Calculated properties

formula	space group	case	theory	result
orthorhombic ordered Sn0.5Si0.5O2	Cmmm, orthorhombic	+4.5% shear strain between [100] and [010]	PET-OMat-S (machine-learned potential)	energy relative to the unstrained cell 4.317 meV/atom; shear stress 3.179 GPa
orthorhombic NiCo7	Pmm2, orthorhombic	+1.5% biaxial strain in the (001) plane, other dimensions held	PET-OMat-S (machine-learned potential)	energy relative to the unstrained cell 6.070 meV/atom; mean in-plane stress, positive in tension 5.937 GPa
Ge5Si3	Pmm2	+1.5% uniaxial strain along [100]	DFT-r2SCAN	energy relative to the unstrained cell 2.203 meV/atom; uniaxial stress, positive in tension 2.268 GPa
monoclinic PtNiCo4Ru2	P2/m, monoclinic	-1.5% biaxial strain in the (010) plane	MACE-MPA-0 (machine-learned potential)	energy relative to the unstrained cell 7.529 meV/atom; mean in-plane stress, positive in tension -6.557 GPa
rhombohedral ordered HgS0.2Se0.8	R3m, rhombohedral	-2% uniaxial strain along [0001]	Stillinger-Weber (force field)	energy relative to the unstrained cell 2.153 meV/atom; uniaxial stress, positive in tension -1.238 GPa
orthorhombic MoNb5N6	Amm2, orthorhombic	+1% uniaxial strain along [010]	PET-OMAD-S (machine-learned potential)	energy relative to the unstrained cell 1.276 meV/atom; uniaxial stress, positive in tension 3.851 GPa
monoclinic AlB3N3P	Cm, monoclinic	+2% biaxial strain in the (001) plane	GFN1-xTB (tight binding)	energy relative to the unstrained cell 7.602 meV/atom; mean in-plane stress, positive in tension 5.731 GPa
monoclinic ordered NiGe0.5Si0.5	P2_1/m, monoclinic	+2% biaxial strain in the (001) plane	MACE-MPA-0 (machine-learned potential)	energy relative to the unstrained cell 6.395 meV/atom; mean in-plane stress, positive in tension 3.854 GPa